First-principles data

optB88-vdW//rev-vdW-DF2 predicts that dissociation of adsorbed Ru(CH3C(CH)CHC(CH2)CH3) into Ru* and CH3C(CH)CHC(CH2)CH3* on Ru(10-15) (remark: this method puts whole depositions too far uphill) has a reaction energy at infinite separation of the adsorbed species of 0.65 eV.
RPBE//rev-vdW-DF2 gives scission of surface-bound CCHCHCH(O)CC into surface-bound CCHCHCHO and C2 on Mo(321) (remark: not checked against measurements) a reaction energy at infinite separation of the adsorbed species of -0.38 eV.